r²SCAN on r²SCAN+rVV10 geometries run on anatase TiO2(001) hydroxylated to 4.7 terminal OH groups/nm², intact adsorbed InMe3, θ = 0.78 nm⁻² (remark: the real surface's full reconstruction is left out) finished: vacuum level (VL) shift due to the adsorbate, referenced to the adsorbate-free surface = -0.08 eV
PBEsol on HSE06 geometries run on orthorhombic HfO2 (#29), oxygen monovacancy adjacent to a silicon-on-hafnium substitution, charge -3, spin 1/2, on the O site with 3 Hf at a mean 2.10 Å, about C1 symmetry, nucleus: O with 3 Hf at 2.04 to 2.10 Å, 2.89 Å from the atom with the most spin (remark: the electron may be partly the host's own) finished: ¹⁷O A_iso = -5.85 MHz, uniaxial hyperfine constant b of the oxygen-17 nucleus (A∥ = a + 2b) = -3.46 MHz, nuclear quadrupole coupling constant of ¹⁷O = 1.65 MHz, Voronoi atomic spin population ρ = 0.037 electrons
r²SCAN+rVV10//rev-vdW-DF2 run on the reaction SiH2Cl2* → SiH2Cl* + Cl* on Si-terminated tetragonal WSi2(112) precovered with 4.8 CH3 per nm², 1.24 nm² cell (remark: the same calculation in rev-vdW-DF2 missed its lab check on clean surfaces' barriers; the barrier may be too high, as the path starts above the reactants' lowest state; the layer rearranges into a higher form than its reference, and a lower one may exist) finished: Ea from the adsorbed reactant = 1.81 eV, transition-state energy referenced to the vapor-phase reactant = 1.52 eV, transition-state energy relative to that on the clean surface, both referenced to the gas phase = 1.33 eV
harmonic transition-state theory on rev-vdW-DF2 run on the reaction CH3CH(CH3)OH* → CH3C(CH3)OH* + H* on Mo(110) precovered with 3.6 PF3 per nm², 1.12 nm² cell (remark: this method missed its lab check on clean surfaces' barriers; may be too fast, as any rise to the separated fragments isn't counted) finished: log10 of the forward rate constant in s⁻¹ at 200 °C = 3.7, log10 of the forward rate constant in s⁻¹ at 300 °C = 5.2, log10 of the forward rate constant in s⁻¹ at 400 °C = 6.2
CCSD(T)//ωB97X-D3(BJ) run on vapor-phase ligand metathesis of PtF6 with SiH2I2 giving PtF5I and SiH2FI (remark: not checked against measurements; strong spin-orbit coupling is left out) finished: heat of reaction ΔH at 298 K = -269.0 kJ/mol
r²SCAN+rVV10 run on (101)-oriented alpha-cristobalite SiO2 with 4.9 Q3 Si-OH surface sites per nm², band of the bend of CH bonded to two C and Hf (mixed with the C-C stretch of CH bonded to two C and Hf; the 4th highest in wavenumber of 6 such; 4 modes per cell) at the reacting site after the step O-H* + HfCp2Cl2 → O-Hf(C5H5)2Cl* + HCl, 1.6 nm² surface cell (remark: such values missed their lab check in r2SCAN+rVV10; the product may have lower forms) finished: lowest harmonic frequency in the band = 1029 1/cm, maximum harmonic wavenumber among the band's modes = 1044 1/cm, harmonic frequency ω seen with the IR field perpendicular to the surface plane = 1042 1/cm, harmonic vibrational wavenumber for polarisation in the surface plane = 1035 1/cm
r²SCAN with HSE06 band edges run on alpha-Ga2O3, carbon-on-oxygen substitution, chemical potentials referenced to the elemental phases (remark: an unsure finite-size correction; not checked against measurements) finished: midgap formation energy = 6.70 eV, q minimizing the formation energy E_f(q) at EF = Eg/2 above the VBM = 4 e
transition-state theory on PBEsol with r²SCAN+rVV10's prefactor run on single Pd adatom at an A step (with a square microfacet) of Ag(111) (remark: the same calculation in r2SCAN+rVV10 missed its lab check on barriers) finished: k_hop,down per path (T = 25 °C) = 0.19 s⁻¹, k_hop,down per path (T = 100 °C) = 76 s⁻¹, k_hop,down per path (T = 250 °C) = 68000 s⁻¹, k_hop,down per path (T = 400 °C) = 3e+06 s⁻¹
HSE06 hybrid DFT run on oxygen vacancy near the a-HfO2/a-Al2O3 interface, depth 5.5 Å from interface 1 into amorphous HfO2, site bonded to 3 Hf, EF at VBM(a-HfO2), relative to gas-phase O2 molecules (remark: one site in one model; not checked against measurements) finished: defect formation energy E_f for q = 0 = 6.32 eV
LAK on r²SCAN geometries run on Mn-doped 4H-SiC (P6₃mc, 1.56% of Si sites substituted, 7.6×10²⁰ cm⁻³), neutral dopant in a periodic supercell, quasi-cubic site with 4 C neighbors, undoped r2SCAN lattice parameters, 3m site symmetry, without SOC (remark: not checked against measurements) finished: theoretical energy gap of the pure host crystal = 3.008 eV
r2SCAN meta-GGA run on NbSi2 (P6222), added Cd atom, having taken the site of one Si, which it pushed off finished: atomic magnetic moment of cadmium = 0 μ_B, trace of the relaxation volume tensor = 26.1 Å³, nearest Cd–Si separation = 2.53 Å, nearest Cd–Nb separation = 2.72 Å
HSE06 hybrid DFT run on sapphire (Al2O3), oxygen monovacancy adjacent to an yttrium-on-aluminum substitution, charge -1, spin 1/2, about C1 symmetry, nucleus: Al with 5 O at 1.87 to 2.05 Å, 3.03 Å from the atom with the most spin (remark: the isotropic part lacks core polarization) finished: ²⁷Al Fermi contact coupling A_iso = -88.1 MHz, axial part b of the aluminum-27 hyperfine interaction (A∥ = A_iso + 2b) = -3.40 MHz
HSE06 hybrid DFT run on B on C's site with added H near the interface of SiO2 on 4H-SiC(11-20), 2.2 Å into the 4H-SiC from interface 1 (remark: one site in one model; not checked against measurements) finished: energy of the passivation reaction with atoms taken from or returned to H2 molecules, for a Fermi level in the middle of the 4H-SiC band gap (negative when exothermic) = -0.31 eV
ωB97X-D3(BJ) run on the gas-phase protolysis SiCl(CH3)3 + CH3C(O)OH → SiCl(CH3)2(OC(CH3)(O)) + CH4 finished: ΔS‡(298 K, 1 bar) relative to separated reactants on the singlet surface = -184.2 J/(mol K), ΔZPE‡ (singlet, relative to separated reactants) = -3.3 kJ/mol
HSE06 on r²SCAN geometries run on low-density amorphous InGaZnO4 (4.75 g/cm³), Zn atom (neighbours O at 1.91, 1.94, 2.02 and 2.12 Å; nearest metal Ga at 2.81 Å; 6.9 Å from the defect) at an O vacancy holding one H (charge 0; as H on metal; the missing O was bonded to 1 Ga and 2 Zn; nearest metals Ga at 1.7 Å, Zn at 2.8 Å, Zn at 2.8 Å, In at 3.0 Å and In at 3.6 Å) (remark: a learned potential made the glass; this form is never the stable one in HSE06) finished: s-channel spin population in the atom's projector augmented-wave sphere = 0.004 electrons, p component of the local spin magnetization in the PAW sphere = 0.004 electrons, local d spin magnetization in the PAW sphere = 0.002 electrons
r²SCAN+rVV10 run on amorphous ZrSiO4, reaction Si-O + NH3 → Si-NH2 + H-O of one molecule with one Si-O bond, at one 1.68 Å bond picked for a low product, with the attacked Si bonded to 4 O, and the leaving O to 1 Si and 2 Zr at angles of 101° and 129° to the bond, at the transition state (remark: a learned potential made the glass; other bonds change too) finished: net Bader charge of the silicon atom under attack = 3.21 e, Bader charge q(O) of the leaving atom = -1.38 e, Bader effective charge of the N atom originating from the molecule = -1.56 e, partial charge (Bader) on the transferred H = 0.55 e